First-principles data

AlN, vanadium dopant on an Al site, charge -1, spin 3/2, about C1 symmetry, nucleus: Al with 4 N at 1.86 to 1.91 Å, 3.03 Å from the atom with the most spin | HSE06 hybrid DFT (remark: the sign means little, as η is near 1) | quadrupole coupling eQVzz/h of ²⁷Al: -1.50 MHz | field-gradient asymmetry η: 0.99
theta-Al2O3, Hf_Al defect, charge 0, spin 1/2, on the Al site with 6 O at a mean 1.93 Å, about Cs symmetry, nucleus: Al with 6 O at 1.81 to 1.99 Å, 3.05 Å from the atom with the most spin, mean of 2 alike | PBEsol on HSE06 geometries | quadrupole coupling eQVzz/h of ²⁷Al: -4.57 MHz | net spin on the atom (in its Voronoi cell): 0.012 electrons